rhombohedral NaLi3S2O8 (R-3m) by hybrid DFT (HSE06) => calculated E_g (direct) 7.69 eV, density 2.92 g/cc
orthorhombic PdK2Cl2F2 (Cmmm) by hybrid DFT (HSE06) => calculated E_g (direct) 3.13 eV
ilmenite-type MnZnO3 by DFT (r2SCAN) => calculated E_g (direct) 2.19 eV
KFeF4 (Cmcm) by r2SCAN+U => calculated E_g (direct) 3.62 eV
orthorhombic TiPtBa2O5 (Pmm2) by hybrid DFT (HSE06) => calculated E_g (direct) 2.49 eV, density 7.76 g/cc
monoclinic Nb3Ra2RbO10 (Cm) by hybrid DFT (HSE06) => calculated E_g (direct) 3.93 eV, calculated electronic band gap E_g with SOC included 3.39 eV, density 6.76 g/cc, energy above the convex hull of competing phases 43 meV atom⁻¹
triclinic Co3Ba2O8 (P-1) by r2SCAN+U => calculated E_g (direct) 1.15 eV
rhombohedral SnOs5ZrHf3 (R-3m) by hybrid DFT (HSE06) => calculated E_g (direct) 0.65 eV
monoclinic CdTlO2Cl (C2/m) by hybrid DFT (HSE06) => calculated E_g (direct) 0.95 eV, density 6.90 g/cc, energy above the convex hull of competing phases 117 meV atom⁻¹
rhombohedral MoBeN2 (R3m) by hybrid DFT (HSE06) => calculated E_g (direct) 1.91 eV
orthorhombic PbSO4 (Pmn2_1) by hybrid DFT (HSE06) => calculated E_g (direct) 5.92 eV
NaCu2NbS4 (Ama2) by hybrid DFT (HSE06) => calculated E_g (direct) 2.62 eV
ZrGeO4 (I41/amd) by DFT (PBE) => calculated E_g (direct) 4.15 eV
BaGe2SeS4 (C2) by r2SCANh => calculated E_g (direct) 3.58 eV, density 3.88 g/cc, energy above the convex hull of competing phases 44 meV atom⁻¹
NaCrO3 (C2/c) by DFT (PBE) => calculated E_g (direct) 0.44 eV
orthorhombic AgKO (Cmcm) by hybrid DFT (HSE06) => calculated E_g (direct) 2.10 eV
hexagonal ScCsCl3 (P6_3/mmc) by hybrid DFT (HSE06) => calculated E_g (direct) 0.93 eV
Rb2SiSeS2 (C2/m) by r2SCAN+rVV10 => calculated E_g (direct) 3.03 eV
MgFe3O2(PO4)2 (P21/m) by r2SCAN+U => calculated E_g (direct) 1.36 eV
monoclinic LiAsTeS (P2_1/m) by hybrid DFT (HSE06) => calculated E_g (direct) 0.47 eV
LiCN (P63mc) by hybrid DFT (HSE06) => calculated E_g (direct) 6.68 eV, density 1.27 g/cc [expt.: LiCN (orthorhombic, Pnma): density = 1.0755 g/cm³]
Cs2OsO4Cl2 (P-4m2) by hybrid DFT (HSE06) => calculated E_g (direct) 2.43 eV
half-Heusler PtTiGe (F-43m) by DFT (PBEsol) => calculated E_g (direct) 1.80 eV
cubic SnS2 (Fd-3m) by hybrid DFT (HSE06) => calculated E_g (direct) 2.20 eV [expt.: SnS2 (CdI2 type, P-3m1): smallest direct gap = 2.88 eV (single crystal, forbidden direct transitions, optical absorption)]
tetragonal CoHgSe2 (I-42d) by hybrid DFT (HSE06) => calculated E_g (direct) 2.10 eV
trigonal TiBeBaO4 (P-3) by hybrid DFT (HSE06) => calculated E_g (direct) 6.36 eV
tetragonal HgSeS2 (P-42_1m) by hybrid DFT (HSE06) => calculated E_g (direct) 1.60 eV
trigonal Pt2SiS6 (P-31m) by HSE06+D3 => calculated E_g (direct) 1.65 eV, density 6.42 g/cc, energy above the convex hull of competing phases -36 meV atom⁻¹
defect chalcopyrite Ga2CdS4 by r2SCANh => calculated E_g (direct) 3.36 eV, density 3.96 g/cc, energy above the convex hull of competing phases -31 meV atom⁻¹ [expt.: smallest direct gap = 3.44 eV (direct, optical absorption), density = 4.03 g/cm³ (defect chalcopyrite)]
triclinic LiBeSO4F (P-1) by hybrid DFT (HSE06) => calculated E_g (direct) 8.54 eV, density 2.26 g/cc, energy above the convex hull of competing phases 14 meV atom⁻¹
monoclinic ordered FeSe0.5S1.5 (Pc) by hybrid DFT (HSE06) => calculated E_g (direct) 1.91 eV
rhombohedral KVS2O8 (R-3) by r2SCAN+U => calculated E_g (direct) 1.82 eV